First-principles data

We ran r²SCAN+rVV10 on BaPdBi in P-6m2, hexagonal and found that its states at the Fermi level is 0.69 per eV per atom.
When GaCrF3 in P-1, triclinic is calculated with HSE06 hybrid DFT, the sizes of the largest moments within atomic spheres (Cr) is 2.94 μB.
We ran r2SCAN meta-GGA on TiZn2Si in P4/mmm, tetragonal and found that its mean Bader basin volume (Ti) is 10.4 Å³, its mean Bader basin volume (Zn) is 13.8 Å³ and its mean Bader basin volume (Si) is 18.1 Å³.
We ran r²SCAN+U on C-type diplutonium trioxide and found that its electrons per atom (filled shells, Pu 6d) is 1.2, its band centre from the valence band top (filled shells, Pu 6d) is -4.77 eV, its electrons per atom (filled shells, Pu 5f) is 5.2, its band centre from the valence band top (filled shells, Pu 5f) is -0.96 eV, its electrons per atom (filled shells, O 2p) is 4.7 and its band centre from the valence band top (filled shells, O 2p) is -4.37 eV.
When La8Sb5As in I-4, tetragonal is calculated with r²SCAN+rVV10, the net moment is 0.0 μB per atom.
We ran r²SCAN+rVV10 on rubidium germanium triiodide in P2_12_12_1, orthorhombic and found that its hole mass (along a) is 0.88 m_e, its hole mass (along b) is 1.1 m_e and its hole mass (along c) is 1.4 m_e.
We ran r2SCAN meta-GGA on K2TaVO6 in P4mm, tetragonal and found that its volume is 12 Å³ per atom.
We ran r2SCAN meta-GGA on MgAu8In2 in Immm and found that its states at the Fermi level per eV per atom of its element (Au 5d) is 0.093, its states at the Fermi level per eV per atom of its element (In 5s) is 0.16 and its states at the Fermi level per eV per atom of its element (In 5p) is 0.39.
We ran r²SCAN+rVV10 on Cs2ThCl6 in P-3m1, trigonal and found that its quadrupole coupling size (Th) is 769 MHz, its highest NQR line (Th) is 231 MHz, its field gradient Vzz (Cl) is 2.24 ×10²¹ V/m², its field gradient's asymmetry (Cl) is 0.64, its quadrupole coupling size (Cl) is 4.42 MHz and its highest NQR line (Cl) is 2.35 MHz.
When Mg2Fe3P in R-3m is calculated with r2SCAN meta-GGA, the mean Bader charge (Mg) is 1.57 e, the mean Bader charge (Fe) is -0.58 e and the mean Bader charge (P) is -1.40 e.
We ran r2SCAN meta-GGA on AgRhIO6 in P-31c, trigonal and found that its volume is 13 Å³ per atom.
We ran r2SCAN meta-GGA on DyPdSn in Pnma, orthorhombic and found that its interband ε2 (0.5 eV) is 32, its interband ε2 (0.75 eV) is 18, its interband ε2 (1 eV) is 18, its interband ε2 (1.25 eV) is 19, its interband ε2 (1.5 eV) is 17 and its interband ε2 (2 eV) is 13.
We ran r2SCAN meta-GGA on cubic dipraseodymium trioxide (remark: 4f levels left out) and found that its energy above hull is 0.0 meV/atom and its density is 6.13 g/cm³. In experiments on it, the density is 6.32 g/cm³ (cubic, theoretical density).
We ran r2SCAN meta-GGA on K3Hg2ZnF9 in P-3m1, trigonal and found that its energy above hull is 38 meV/atom, its cohesive energy is 3.22 eV/atom, its density is 5.07 g/cm³ and its formation energy with spin-orbit coupling is -2.351 eV/atom.
When Li4Eu3Bi4 in Immm is calculated with r²SCAN+rVV10, the net moment is 1.9 μB per atom.
When holmium orthochromite in Pnma, orthorhombic is calculated with r²SCAN+U, the electron mass (along a) is 1.2 m_e, the electron mass (along c) is 1.2 m_e and the electron mass (along b) is 1.7 m_e.
We ran r2SCAN meta-GGA on SrCaTe4 in P4/nbm, tetragonal and found that its r2SCAN gap without the coupling is 0.42 eV.
When Sc2V2C3 in C2/m, monoclinic is calculated with r2SCAN meta-GGA, the bulk modulus is 171 GPa.
When NiTi(PO4)2 in R3 is calculated with r²SCAN+U, the elastic constant (C15) is -1.2 GPa.
We ran r2SCAN meta-GGA on CaMgPtSn in Cmc2_1, orthorhombic and found that its wavelength (dip in reflectance) is 520 nm and its reflectance (dip in reflectance) is 43 %.
When BaLa(BO3)2 in R-3, rhombohedral is calculated with r2SCAN meta-GGA, the energy of formation is -2.9 eV per atom.
We ran r2SCAN meta-GGA on LiTlPdO4 in Imma, orthorhombic and found that its calculated least direct gap with spin-orbit coupling is 1.85 eV.
When YbRuRhGe2 in I-4m2 is calculated with r2SCAN meta-GGA, the electrons per atom (filled shells, Rh 4d) is 8.4, the band centre from the Fermi level (filled shells, Rh 4d) is -2.88 eV, the electrons per atom (filled shells, Ge 4s) is 1.2, the band centre from the Fermi level (filled shells, Ge 4s) is -9.40 eV, the electrons per atom (filled shells, Ge 4p) is 2.7 and the band centre from the Fermi level (filled shells, Ge 4p) is -3.64 eV.
We ran r2SCAN meta-GGA on Zr2CrPt in P4/mmm, tetragonal and found that its density is 10 g/cm³.
When Y3IrGa3 in C2/m, monoclinic is calculated with r2SCAN meta-GGA, the interband ε2 (3 eV) is 11 and the interband ε2 (5 eV) is 8.7.
When SrGa4Te7 in Pmn2_1, orthorhombic is calculated with r²SCAN+rVV10, the electrons per atom (filled shells, Ga 4s) is 1.1, the band centre from the valence band top (filled shells, Ga 4s) is -6.86 eV, the electrons per atom (filled shells, Ga 4p) is 1.9, the electrons per atom (filled shells, Te 5s) is 1.7, the band centre from the valence band top (filled shells, Te 5s) is -10.62 eV and the electrons per atom (filled shells, Te 5p) is 4.4.
When Tl4La3InS8 in R-3m, rhombohedral is calculated with r²SCAN+rVV10, the electrons per atom (filled shells, Tl 6s) is 1.9, the band centre from the valence band top (filled shells, Tl 6s) is -4.35 eV, the electrons per atom (filled shells, Tl 6p) is 0.9, the electrons per atom (filled shells, La 5d) is 1.7, the electrons per atom (filled shells, La 4f) is 0.2 and the band centre from the valence band top (filled shells, La 4f) is -1.64 eV.
We ran r2SCAN meta-GGA on Zr2MnFe3 in P6_3/mmc, hexagonal and found that its field gradient Vzz (Zr) is 0.49 ×10²¹ V/m², its field gradient's asymmetry (Zr) is 0.00, its quadrupole coupling size (Zr) is 2.10 MHz, its highest NQR line (Zr) is 0.630 MHz, its field gradient Vzz (Mn) is -4.53 ×10²¹ V/m² and its field gradient's asymmetry (Mn) is 0.00.
We ran r²SCAN+rVV10 on C12H14CdCl2N2 in P2_1/c, monoclinic and found that its shear modulus is 6.3 GPa, its Young's modulus is 16.4 GPa, its Poisson ratio is 0.30, its density is 1.95 g/cm³, its hydrostatic bulk modulus is 13.2 GPa and its universal anisotropy index is 4.0.
We ran r²SCAN+rVV10 on C32H36N2 in P-1, triclinic and found that its bulk over shear modulus is 2.44, its longitudinal sound speed is 3.78 km/s, its transverse sound speed is 1.94 km/s, its mean sound speed is 2.18 km/s, its Debye temperature is 319 K and its minimum lattice thermal conductivity is 1.0 W/(m K).
When Sc2GeS in R-3m is calculated with r2SCAN meta-GGA, the absorption of a small sphere in water (400 to 700 nm) is 17 μm²/μm³ and the absorption of a small sphere in water (700 to 1350 nm) is 6.4 μm²/μm³.
When Y2Pd5Au in I4/mmm is calculated with r2SCAN meta-GGA, the bulk modulus is 138 GPa.